a free-standing (010) film of 6 cation layers cut from polar orthorhombic (Pca21) ZrO2, polar axis c, with 1 × (O added as a peroxide) on each face per 27 Å² cell / one-shot HSE06 on r2SCAN+rVV10 orbitals and geometries (remark: not checked against measurements) / specific surface energy (mean of both faces, relative to the crystal and free O2 at 0 K): 1.91 J/m² / energy measured from the monoclinic (P21/c) bulk and a reservoir of free O2 at 0 K: 594.0 meV per cation / energy of the parent bulk crystal relative to the bulk monoclinic (P21/c) phase: 62.4 meV per cation / surface peroxide formation energy E_f per extra O atom (bare slab reference, O2 reservoir, negative if favorable): 0.264 eV / shift in bulk-based ionization potential from the bare-slab value (averaged over both surfaces): 0.03 eV
slab model of the monoclinic Hf0.5Zr0.5O2 (-101) surface (P21/c, free-standing, 8 cation layers), interleaved Hf and Zr planes, both faces modified with 1 NH-for-O replacement(s) each per 35 Å² cell / one-shot HSE06 on r2SCAN+rVV10 orbitals and geometries (remark: not checked against measurements) / specific surface energy (mean of both faces, relative to the crystal and free NH3 and H2O at 0 K): 1.83 J/m² / excess energy over the bulk monoclinic (P21/c) polymorph and free NH3 and H2O molecules at 0 K: 499.4 meV per cation / reaction energy relative to the bare film per O replaced by NH, with NH3 consumed and H2O released (negative if favorable): 0.902 eV
slab model of the monoclinic HfO2 (010) surface (P21/c, free-standing, 6 cation layers), pristine surfaces, ε_biaxial = +1.5% / r2SCAN+rVV10 (remark: not checked against measurements) / specific surface energy (mean of both faces, relative to the equally strained crystal): 1.86 J/m² / E_rel (ref. bulk m-phase, P21/c, at zero strain): 538.3 meV per cation / energy of the corresponding bulk at the same strain with respect to unstrained monoclinic (P21/c) bulk: 12.0 meV per cation / abs. face-to-face vacuum-level offset: 0.00 eV
substrate-free ultrathin film of anatase-type TiO2 (parent space group I41/amd, (100) orientation, 3 cation layers), clean surface / r2SCAN on r2SCAN+rVV10 geometries (remark: not checked against measurements; it may have no barrier to the lower form; only metastable) / specific surface energy (mean of both faces): 0.87 J/m² / abs. face-to-face vacuum-level offset: 0.00 eV